Computed values

Formula & Symmetry & Case & Functional & Remark & Result \\
\hline
amorphous gallium zinc oxide with an atomic Ga:Zn ratio of 2:1 & - & O atom (bonded to 2 Ga and 1 Zn; 2.93 Å from the defect) at an O vacancy (charge +2; the missing O was bonded to 3 Ga; nearest metals Ga at 2.5 Å, Ga at 3.3 Å, Zn at 3.3 Å, Zn at 3.4 Å and Ga at 3.5 Å) & r2SCAN & not checked against measurements; a learned potential made the glass; includes a lasting rearrangement of the glass; without the cell's charged background, about 0.2 eV higher per unit of positive charge; with the core hole its sign may differ & initial-state O 1s binding energy relative to the average for oxygen in the defect-free film -0.07 eV; initial-state O 1s core-level binding energy shift relative to the same atom in the defect-free structure 0.20 eV \\
wurtzite aluminum nitride & P6_3mc & Ru on the Al site, charge -2, spin 3/2, about C3v symmetry, nucleus: N with 3 Al at 1.81 to 1.82 Å and 1 Ru at 2.21 Å, 2.21 Å from the atom with the most spin, mean of 3 alike & r2SCAN on HSE06 geometries & - & ¹⁴N nuclear quadrupole coupling constant 0.72 MHz; Voronoi spin population of the atom 0.103 electrons \\
reaction H2* → 2 H* on Al/Co-terminated CoAl(110) precovered with 3.3 N(CH3)2 per nm² & - & slab area 0.91 × 10⁻¹⁴ cm² per cell & rev-vdW-DF2 & the saddle is mainly another motion than the bond's breaking & stretched H–H distance of the dissociating bond in the transition state 0.77 Å; transition-state imaginary-mode wavenumber with immobile slab atoms, sign dropped 398 cm-1; q_Bader(ads) at the TS -0.05 e; zero-point vibrational energy correction to the forward reaction barrier -0.01 eV \\
pristine Mo(110) & - & band of the skeletal bend at N bonded to two C and two Mo (mixed with the rock of CH3 bonded to N; symmetric Mo-N stretch of N bonded to two C and two Mo; one mode per cell) at the reacting site before the step NMe2* + H* → HNMe2 (earlier: HNMe2 dissociates at a bond to H), computational cell 1.1 nm² in area & rev-vdW-DF2 & not checked against measurements & integrated IR absorption intensity per cell, polarised along the surface normal 0.0 km/mol \\
c-boron nitride & - & H on the N site, charge state +2 & HSE06 (partly with r2SCAN force constants) + T-matrix & not checked against measurements; the defect's scattering is probably a little low; a charged defect's resonance can depend on the cell's size; from a small supercell, whose images affect the defect strongly; rough, as a distortion around the defect is nearly unstable & lowest frequency of resonant phonon scattering, identified from phase shifts, sharp or broad 11 THz \\
amorphous gallium zinc oxide with an atomic Ga:Zn ratio of 5:1 & - & Ga atom (with a share of the trapped electrons; neighbours O at 1.85, 1.91 and 1.97 Å; nearest metal Ga at 2.40 Å; 1.56 Å from the defect) at an O vacancy with one H 2.2 Å away (charge -1; as H on metal; the missing O was bonded to 2 Ga and 1 Zn; the metals nearest to the vacant site are Ga at 1.4 Å, Ga at 1.6 Å, Zn at 2.4 Å, Ga at 2.7 Å and Zn at 3.1 Å) & LAK ΔSCF on r2SCAN geometries & not checked against measurements; a learned potential made the glass; metals trap two of the electrons; without the cell's charged background, about 0.2 eV higher per unit of positive charge & Ga 2p XPS binding energy shift vs. the mean over Ga atoms in the defect-free film -0.56 eV \\
non-crystalline Ga2O3 & - & Ga atom (bonded to 5 O; 3.77 Å from the defect) at interstitial H (charge +1; as a hydroxyl; nearest metals Ga at 2.3 Å, Ga at 2.6 Å, Ga at 2.7 Å, Ga at 2.7 Å and Ga at 2.9 Å) & HSE06 on r2SCAN geometries & such values missed their lab check; a learned potential made the glass & ⁷¹Ga quadrupole coupling C_Q (eQV_zz/h) -17.2 MHz \\
amorphous In-Ga-Zn oxide (In:Ga:Zn = 1:1:2) & - & O atom (bonded to 2 In and 2 Zn; to 2 In and 1 Zn without the defect; 1.81 Å from the defect) at an O vacancy (charge +2; the missing O was bonded to 2 In and 2 Zn; nearest metals Zn at 1.8 Å, In at 2.3 Å, In at 2.3 Å, Zn at 2.8 Å and Ga at 3.3 Å) & r2SCAN & not checked against measurements; a learned potential made the glass; without the cell's charged background, about 0.2 eV higher per unit of positive charge; with the core hole its sign may differ & initial-state O 1s binding energy relative to the average for oxygen in the defect-free film 0.17 eV; initial-state O 1s core-level binding energy shift relative to the same atom in the defect-free structure 0.79 eV \\